First-principles data

[PBEsol+SOC] ZrRhBi [F-43m]: lowest optical phonon at the zone centre (negative if imaginary) = 159.4 cm⁻¹
[r2SCAN] HfZr3W4N4 [I4mm, No. 107]: lowest optical phonon at the zone centre (negative if imaginary) = 119.4 cm⁻¹
[PBEsol] Ti3N [Cmmm, No. 65], same cell size and shape as Ti3O: lowest optical phonon at the zone centre (negative if imaginary) = 197.2 cm⁻¹, electron-phonon coupling constant λ = 0.304, electrons' mean free path at 300 K = 5.854 nm
[rVV10] TiSe2I2 [C2/m, No. 12], same cell size and shape as ZrSe2I2: lowest optical phonon at the zone centre (negative if imaginary) = 42.86 cm⁻¹
[PET-OMat-S (machine-learned potential)] Co2ZrGe2 [I4/mmm, No. 139], -1.6% (110) biaxial strain: lowest optical phonon at the zone centre (negative if imaginary) = 117.2 cm⁻¹
[MACE-MPA-0 (machine-learned potential)] Sr3Sc2Cu2O5Se2 [I4/mmm, No. 139]: lowest optical phonon at the zone centre (negative if imaginary) = -60.74 cm⁻¹
[PET-OMat-S (machine-learned potential)] Y3PS2 [P-3m1]: lowest optical phonon at the zone centre (negative if imaginary) = 107.0 cm⁻¹
[MACE-MPA-0 (machine-learned potential)] HfV2Rh9 [P-3m1]: lowest optical phonon at the zone centre (negative if imaginary) = 83.06 cm⁻¹
[LDA] ZnYScAl [F-43m, No. 216]: lowest optical phonon at the zone centre (negative if imaginary) = 137.5 cm⁻¹
[PET-MAD-S 1.6 (machine-learned potential)] InAl6P6As [R3m], on the lattice of GaAl6P6As: lowest optical phonon at the zone centre (negative if imaginary) = 41.56 cm⁻¹
[r2SCAN] Cd4HgS3Te2 [R3m, No. 160], shear strain of +4.5% between the [11-20] and [1-100] directions: lowest optical phonon at the zone centre (negative if imaginary) = 19.60 cm⁻¹
[PBEsol] Ti2Ge [P4/nmm, No. 129]: lowest optical phonon at the zone centre (negative if imaginary) = 121.6 cm⁻¹
[r2SCAN] GaAl2N3 [P3m1, No. 156], -2% (0001) biaxial strain: lowest optical phonon at the zone centre (negative if imaginary) = 151.7 cm⁻¹, mean lattice thermal conductivity at 300 K = 165.4 W/(m K), lattice thermal conductivity across the c axis at 300 K = 199.6 W/(m K), lattice thermal conductivity along the c axis at 300 K = 97.07 W/(m K), mean lattice thermal conductivity at 300 K with a single isotope of each element = 176.1 W/(m K)
[r2SCAN] CoMo3 [Immm], +1% uniaxial strain along [001]: lowest optical phonon at the zone centre (negative if imaginary) = 153.1 cm⁻¹
[HSE06] La2Ge2Se [R-3m], +2.25% shear strain between [0001] and [11-20]: lowest optical phonon at the zone centre (negative if imaginary) = 85.89 cm⁻¹
[r2SCAN+rVV10] Sn2As2Te5 [P-3m1, No. 164] (remark: doubtful): lowest optical phonon at the zone centre (negative if imaginary) = -39.79 cm⁻¹
[SevenNet-0 (machine-learned potential)] IrPdO4 [Cmmm, No. 65], +2.25% (001) biaxial strain: lowest optical phonon at the zone centre (negative if imaginary) = 117.3 cm⁻¹
[PET-OMAD-S (machine-learned potential)] BaCdCuAs2 [I-4m2]: lowest optical phonon at the zone centre (negative if imaginary) = 44.54 cm⁻¹
[HSE06] TiIr5 [Cmmm, No. 65]: lowest optical phonon at the zone centre (negative if imaginary) = 106.0 cm⁻¹
[r2SCAN] Pb2CuAuO4 [P4/mmm, No. 123], same cell size and shape as Ba2CuAuO4: lowest optical phonon at the zone centre (negative if imaginary) = -91.99 cm⁻¹
[PET-OMat-S (machine-learned potential)] Cd2Mg2STe2Se [Amm2, No. 38]: lowest optical phonon at the zone centre (negative if imaginary) = 31.54 cm⁻¹
[Hartree-Fock+SOC] chalcopyrite MgGeAs2, under 1.5 GPa: lowest optical phonon at the zone centre (negative if imaginary) = 103.1 cm⁻¹
[PBEsol] CaMgTl2BrCl5 [P1, No. 1], under 1 GPa: lowest optical phonon at the zone centre (negative if imaginary) = 20.78 cm⁻¹, mean electronic relative permittivity = 3.905, long-wavelength refractive index (mean over directions) = 1.976
[BLYP] PtCu3 [Pm-3m, No. 221], [110] axis strained uniaxially by +3%: lowest optical phonon at the zone centre (negative if imaginary) = 102.2 cm⁻¹
[PET-OMat-S (machine-learned potential)] InGa3AlAs5 [Imm2, No. 44]: lowest optical phonon at the zone centre (negative if imaginary) = 47.08 cm⁻¹, mean lattice thermal conductivity at 300 K = 15.06 W/(m K), mean lattice thermal conductivity at 300 K with a single isotope of each element = 15.19 W/(m K)
[PET-OMAD-S (machine-learned potential)] zincblende GaAs [F-43m, No. 216], shear strain of +4.5% between the [001] and [110] directions: lowest optical phonon at the zone centre (negative if imaginary) = 249.4 cm⁻¹
[PBEsol] TaNO [I4_1md, No. 109]: lowest optical phonon at the zone centre (negative if imaginary) = 99.31 cm⁻¹
[HISS] Zn2Ge [Fm-3m, No. 225]: lowest optical phonon at the zone centre (negative if imaginary) = 135.8 cm⁻¹
[r2SCAN] GeSn4C [Cm, No. 8]: lowest optical phonon at the zone centre (negative if imaginary) = 39.71 cm⁻¹
[r2SCAN] AgAu2TeSe3I [Cm, No. 8], [001] axis strained uniaxially by +1.5%: lowest optical phonon at the zone centre (negative if imaginary) = 20.25 cm⁻¹
[PBEsol] Zn2Sc3InO8 [R-3m], on the lattice of Zn2Al3InO8: lowest optical phonon at the zone centre (negative if imaginary) = -60.36 cm⁻¹, mean electronic relative permittivity = 4.550, long-wavelength refractive index (mean over directions) = 2.133, birefringence (extraordinary less ordinary index) = 0.031
[r2SCAN] anti-ThCr2Si2-type La2BiO2, +1.6% (001) biaxial strain: lowest optical phonon at the zone centre (negative if imaginary) = 55.97 cm⁻¹